DFT results

We ran r2SCAN on a (100)-oriented surface of Pb₂Sn₂S₃Te in #2 (6.9 Å thick film) (remark: doubtful: the cells may differ in a second way, such as a distortion that only some of them made, so their differences needn't come from the stated change) and found that its specific surface energy is 0.53 J m⁻².
We ran LDA on an isolated sheet of InAlS₃ in #12 (number of layers: 1) and found that its cleaving energy is 0.20 J m⁻².
We ran r2SCAN on CaCoO₂ in #65 (remark: doubtful) and found that its calculated energy band gap is 0.81 eV.
We ran PET-OMat-S (machine-learned potential) on the (11-20) surface of MoRu2Co in P-6m2 (6.7 Å film) and found that its specific surface energy is 2.58 J m⁻².
When Br incorporated on the O sublattice (6-fold site) in tetragonal strontium titanate in #140 (1 out of 24) is calculated with BLYP+U (remark: doubtful), the total spin magnetic moment of the cell is 0.265 Bohr magnetons and the maximum atom-resolved spin moment is 0.045 Bohr magnetons.
We ran PBEsol on the (100) surface of Ni2CuAl in I4/mmm (5.6 Å film) and found that its specific surface energy is 2.27 J m⁻².
We ran PBEsol on LiNbIrAl in #216 and found that its aggregate compressional wave velocity VP is 5.801 km/s, its shear sound speed (polycrystalline) is 3.263 km/s and its elastic Debye temperature θD is 445.7 K.
We ran PBEsol on the (110) surface of Pt3Ag5 in P4/mmm (7.9 Å film) and found that its specific surface energy is 1.50 J m⁻².
We ran MGGAC on a (100)-oriented surface of MnPdNiGa in #119 (3.8 Å thick film) and found that its E_vac − EF is 4.30 eV.
When a (110)-oriented surface of C1b NiMnSb (6.2 Å thick film) is calculated with LDA, the DOS within ~0.2 eV of EF is 0.484 states/eV per atom, the spin polarization near EF is 16.22 % and the maximum atom-resolved spin moment is 3.859 Bohr magnetons.
When a (100)-oriented surface of CaCu₂As₂ in #129 (6.2 Å thick film) is calculated with HSEsol, the E_vac − EF is 4.63 eV.
We ran PBEsol on Cd3Zn2S2Te3 in Imm2 (remark: without LO-TO splitting) and found that its ω_max(Γ) is 268 cm-1.